Simulation summary

## Sr3Rh7P2 (R-3m)
r2SCAN results
plasma energy ħω_p: 3.37 eV
r.m.s. Fermi speed: 3.52 ×10⁵ m/s
product of electrical resistivity ρ and carrier mean free path λ: 16.2 ×10⁻¹⁶ Ω m²
lowest plasma frequency ωp: 2.92 eV
ωp,max: 4.12 eV
resistivity–mean free path product along the best axis: 11.4 ×10⁻¹⁶ Ω m²

## Na₄Zr₂Ge₃O₁₂ (No. 167)
r2SCAN results
energy separation between the two highest valence bands: 0.03 eV

## Ba₂Zn₃Al (No. 69)
r2SCAN results
average net Bader charge per Ba atom: 1.18 e
average net Bader charge per Zn atom: -0.76 e
average net Bader charge per Al atom: -0.07 e

## LaNi₂Au₃ (No. 191)
r2SCAN results
shortest Ni–Au distance: 2.63 angstrom
shortest La–Ni distance: 3.15 angstrom

## Nb₂Mn₃Pt (No. 194)
r2SCAN results
formation energy per atom: -0.29 eV/atom

## Sr2Cu4GaGe3 (P-4m2)
r2SCAN results
modulus of rigidity: 42.8 GPa
Young's modulus: 109 GPa
Poisson's coefficient ν: 0.27
density: 6.49 g/cm³
modulus of hydrostatic compression: 78.9 GPa
universal anisotropy: 0.40

## CeNiSn₂ (No. 63)
r2SCAN results
largest magnetic moment from the spin density integrated over an atomic sphere: 1.04 μ_B

## MgAg₃Ga₂ (No. 65)
r2SCAN results
modulus of rigidity: 22.5 GPa
Young's modulus: 61.9 GPa
Poisson's coefficient ν: 0.37
density: 7.85 g/cm³
modulus of hydrostatic compression: 81.7 GPa
universal anisotropy: 0.63